First-principles data

We ran r²SCAN with the gap of HSE06, with independent particles on LaAgTi2O6 in #155 and found that its film's extinction coefficient k at 532 nm is 0.00 and its film's refractive index n at 532 nm is 2.53.

We ran r²SCAN with the gap of HSE06, with independent particles on Pb2Ti3SnW3O18 in #2 and found that its film's extinction coefficient k at 532 nm is 0.00 and its film's refractive index n at 532 nm is 2.67.

When LiNb13O33 in #12 is calculated with r²SCAN with the gap of HSE06, with independent particles, the film's extinction coefficient k at 532 nm is 0.00 and the film's refractive index n at 532 nm is 2.24.

When GeSe2 in I-42d is calculated with r²SCAN with the gap of HSE06, with independent particles, the film's extinction coefficient k at 532 nm is 0.00 and the film's refractive index n at 532 nm is 2.88.

When Li2SrTiSe4 in I-42m is calculated with r²SCAN with the gap of HSE06, with independent particles, the film's extinction coefficient k at 532 nm is 0.00 and the film's refractive index n at 532 nm is 2.72.

We ran r²SCAN with the gap of HSE06, with independent particles on SiC in P-3m1 and found that its film's extinction coefficient k at 532 nm is 0.00 and its film's refractive index n at 532 nm is 2.64.

When La3TiN4F in #140 is calculated with r²SCAN with the gap of HSE06, with independent particles, the film's extinction coefficient k at 532 nm is 0.01 and the film's refractive index n at 532 nm is 2.92.

We ran r²SCAN with the gap of HSE06, with independent particles on PbHfTiSnO6 in #160 and found that its film's extinction coefficient k at 532 nm is 0.00 and its film's refractive index n at 532 nm is 2.51.

We ran r²SCAN with the gap of HSE06, with independent particles on Al2CS in #122 and found that its film's extinction coefficient k at 532 nm is 0.00 and its film's refractive index n at 532 nm is 2.54.

We ran r²SCAN with the gap of HSE06, with independent particles on Th4TiGe4MoN14 in #81 and found that its film's extinction coefficient k at 532 nm is 0.00 and its film's refractive index n at 532 nm is 2.68.

When pyrochlore Ca2Ta2O7 is calculated with r²SCAN with the gap of HSE06, with independent particles, the film's extinction coefficient k at 532 nm is 0.00 and the film's refractive index n at 532 nm is 2.09.

We ran r²SCAN with the gap of HSE06, with independent particles on CaLaTi2O5N in #7 and found that its film's extinction coefficient k at 532 nm is 0.00 and its film's refractive index n at 532 nm is 2.63.

When PoO2 in #61 is calculated with r²SCAN with the gap of HSE06, with independent particles, the film's extinction coefficient k at 532 nm is 0.00 and the film's refractive index n at 532 nm is 2.55.

We ran r²SCAN with the gap of HSE06, with independent particles on SrTiN2 in #129 and found that its film's extinction coefficient k at 532 nm is 0.33 and its film's refractive index n at 532 nm is 2.74.

We ran r²SCAN with the gap of HSE06, with independent particles on Li2SrTiS4 in #121 and found that its film's extinction coefficient k at 532 nm is 0.00 and its film's refractive index n at 532 nm is 2.45.

We ran r²SCAN with the gap of HSE06, with independent particles on TiNbO3N in P21 and found that its film's extinction coefficient k at 532 nm is 0.00 and its film's refractive index n at 532 nm is 2.90.